With r2SCAN, we obtain for perovskite LaErO3 a mean on site force constant (La) of 182 N/m, a mean on site force constant (Er) of 263 N/m and a mean on site force constant (O) of 143 N/m. Calculations on In2Se3 [I41md] with r²SCAN+rVV10 yield a mean on site force constant (In) of 146 N/m and a mean on site force constant (Se) of 113 N/m. Calculations on olivine-type CaYGaO4 [Pnma] with r2SCAN yield a mean on site force constant (Ca) of 160 N/m, a mean on site force constant (Y) of 217 N/m, a mean on site force constant (Ga) of 370 N/m and a mean on site force constant (O) of 191 N/m. With r²SCAN+rVV10, we obtain for alpha-technetium(III) chloride a mean on site force constant (Tc) of 343 N/m and a mean on site force constant (Cl) of 112 N/m.